DFT results

[r²SCAN] (100)-oriented W3Mg4TeO16 surface [P2, #3]: surface energy per unit area = 2.9 J/m2
[r²SCAN] Lu7GeNb7WO32 [P2, #3], neutral Nb monovacancy (V_Nb) (remark: unsure): change in net magnetic moment per vacancy = 0.00 μB
[a learned potential, on a structure that the potential relaxed and DFT didn't] Ta3C2 [Pbcn, #60]: volume of the MLFF-optimized structure without DFT optimization = 12.70 Å3/atom, formation energy from a machine-learning potential on its own relaxed structure without DFT relaxation = -0.464 eV/atom, machine-learned force field energy above the hull of competing phases (MLFF-optimised geometry, not optimised by DFT) = 275 meV atom⁻¹
[HSE06] Hf3In4O12 [P-1, #2]: calculated minimum direct band gap = 4.28 eV, calculated band gap including spin-orbit coupling = 4.28 eV